DFT results

[LDA] manganese mononitride (space group I4/mmm): density of states within about 0.4 eV of the Fermi level = 0.753 states/eV per atom, largest spin moment on one atom = 2.637 μB [lab value: MnN (θ, tetragonally distorted rocksalt, I4/mmm): ordered moment 3.3 μB (for Mn, 298 K, neutron powder diffraction)]
[BEEF-vdW] As₈Te₃ (space group R3̄m), -1.5% biaxial strain in the (0001) plane: density of states within about 0.4 eV of the Fermi level = 0.204 states/eV per atom
[PBEsol] AuSn₂Sb₃ (space group Cm): density of states within about 0.4 eV of the Fermi level = 0.278 states/eV per atom
[PBEsol] Ge₃Bi₆SbAs₂ (space group C2/m), on the lattice of Sn3Bi6SbAs2: density of states within about 0.4 eV of the Fermi level = 0.573 states/eV per atom
[PBEsol] In₃S₄ (space group Fd3̄m): density of states within about 0.4 eV of the Fermi level = 0.327 states/eV per atom
[MS0] AgCu₂O₄ (space group Imma), -1.5% biaxial strain in the (010) plane, other dimensions held: density of states within about 0.4 eV of the Fermi level = 0.414 states/eV per atom
[HSE06] ScMnSi (space group Pnma): density of states within about 0.4 eV of the Fermi level = 0.514 states/eV per atom, largest spin moment on one atom = 3.611 μB
[vdW-DF-cx] Sr₃W₂N₆ (space group I4/mmm), on the lattice of Ca3W2N6: density of states within about 0.4 eV of the Fermi level = 0.104 states/eV per atom
[GFN1-xTB (tight binding)] TiMoSi₆C₈ (space group R3m), at 5 GPa: density of states within about 0.4 eV of the Fermi level = 0.377 states/eV per atom
[r²SCAN] NiPb₄ (space group P3₁21), on the lattice of NiSn4: density of states within about 0.4 eV of the Fermi level = 0.425 states/eV per atom
[r²SCAN] Cu₄SiGeTe₆ (space group Cm), -0.8% biaxial strain in the (100) plane: density of states within about 0.4 eV of the Fermi level = 0.202 states/eV per atom, energy relative to the unstrained cell = 1.178 meV/atom, mean in-plane stress, positive in tension = -0.939 GPa
[SCAN+rVV10] IrCuO₄ (space group I4₁md): density of states within about 0.4 eV of the Fermi level = 0.548 states/eV per atom
[HSE06] Pd2AlSn (space group P21/c), -0.8% uniaxial strain along [001]: density of states within about 0.4 eV of the Fermi level = 0.223 states/eV per atom, energy relative to the unstrained cell = 0.392 meV/atom, uniaxial stress, positive in tension = -0.939 GPa
[PBEsol] TiPtS₄ (space group I4₁md): density of states within about 0.4 eV of the Fermi level = 0.514 states/eV per atom
[r2SCAN+D3(BJ)] LaY3Si4 (space group Pm), Amm2 order with 39% unlike pairs: density of states within about 0.4 eV of the Fermi level = 0.548 states/eV per atom
[r²SCAN] Sr₂CaMgCu₄Sb₄ (space group C2/m), +1% biaxial strain in the (001) plane: density of states within about 0.4 eV of the Fermi level = 0.091 states/eV per atom, energy relative to the unstrained cell = 1.579 meV/atom, mean in-plane stress, positive in tension = 1.053 GPa